{"compound": "magnesium cadmium selenide (MgCdSe2)", "space_group": "Pna2_1", "method": "HSEsol", "ΔHf [eV/atom]": -1.07}
{"compound": "Ba3SiO5", "space_group": "I4/mcm", "method": "DD-r2SCANH with spin-orbit coupling", "bandgap difference (lowest direct − fundamental, DD-r2SCANH) [eV]": 0.03}
{"compound": "Nb-Pd-Ag compound NbPd5Ag2", "space_group": "I4/mmm", "method": "r2SCAN meta-GGA", "ΔHf [eV/atom]": -0.28}
{"compound": "ferroelectric LN", "space_group": "R3c", "method": "HSE06 hybrid DFT", "κph at 300 K along the most thermally conductive direction, from the BTE at the HSE06 level [W m-1 K-1]": 4.95}
{"compound": "barium manganese oxide (Ba3MnO5)", "space_group": "I4/mcm", "method": "r2SCAN+U", "largest site-resolved magnetic moment [μB]": 2.36, "saturation magnetization [T]": 0.00, "energy gain of the FM state over the most stable alternative spin configuration [meV per magnetic atom]": -3}
{"compound": "scandium iridium oxide (Sc6Ir2O)", "space_group": "P2_1/c", "system": "(10-4) face", "method": "r2SCAN meta-GGA", "surface energy per unit area [J m⁻²]": 1.40}
{"compound": "Zr5CSb3", "space_group": "P6_3/mcm", "method": "r2SCAN, with independent particles", "k_film(365 nm)": 2.27, "film refractive index at 365 nm": 2.76}
{"compound": "AlSiCN", "space_group": "Pmn2_1", "method": "r2SCAN meta-GGA", "ΔHf [eV/atom]": -0.91}
{"compound": "DyCd2", "space_group": "P6/mmm", "method": "r2SCAN meta-GGA", "ρel-ph (T = 300 K, lowest-resistivity direction) [μΩ·cm]": 25.74}
{"compound": "scandium zinc oxide (Sc3ZnO)", "space_group": "Pm-3m", "system": "(100) face", "method": "r2SCAN meta-GGA", "surface energy per unit area [J m⁻²]": 1.38}
{"compound": "barium copper oxide (Ba3Cu2O5)", "space_group": "Immm", "method": "HSE06 hybrid DFT", "phonon mean free path at 50% cumulative lattice thermal conductivity at 300 K (BTE, HSE06) [nm]": 22.3, "τ_4ph⁻¹/τ_tot⁻¹ for heat-carrying phonons at T = 300 K (HSE06, Boltzmann equation) [%]": 5.1}
{"compound": "lithium nickel fluoride (Li2Ni3F8)", "space_group": "C2/m", "method": "HSE06 hybrid DFT", "calculated Eg (direct) [eV]": 6.09}